1. Cu (space group Fm-3m), Mn-P pair (Mn on Cu's site and P on Cu's site), 108-site supercell, 3.59 Å apart, on lattice sites 3.57 Å apart, sharing 4 host neighbours: r2SCAN change in relaxation volume upon pair formation 0.0 Å3, largest displacement among the host lattice atoms 0.04 Å, Bader charge on Mn 0.72 e, shortest Mn-Cu interatomic distance 2.55 Å, offset Δr(Mn) from the lattice site 0.03 Å, Bader charge on P -0.57 e
2. hexagonal Ru (space group P6_3/mmc), interstitial nitrogen atom paired with a substitutional phosphorus atom on the ruthenium site, separated by 4.45 Å, 1 host atom adjacent to both, 6 Ru around N, 96-site supercell: r2SCAN change in relaxation volume upon pair formation -0.1 Å3, largest displacement among the host lattice atoms 0.30 Å, Bader charge on N -1.08 e, shortest N-Ru interatomic distance 1.95 Å, Bader charge on P -0.33 e, shortest P-Ru interatomic distance 2.50 Å
3. cubic Mo (space group Im-3m), substitutional-interstitial Cu-N pair (Cu on the Mo site), 108-site supercell, pair separation 1.92 Å, 4 common host neighbors, N coordinated by 5 Mo: r2SCAN change in relaxation volume upon pair formation -2.2 Å3, largest displacement among the host lattice atoms 0.30 Å, Bader charge on Cu -0.20 e, shortest Cu-Mo interatomic distance 2.58 Å, offset Δr(Cu) from the lattice site 0.44 Å, Bader charge on N -1.45 e